With PBE+D3(BJ), we obtain for K2IF (#123) (remark: doubtful: the cell and its end members may not have kept one structure) an alloy formation enthalpy from the Fm-3m parent compounds KI and KF of 283.1 meV atom⁻¹.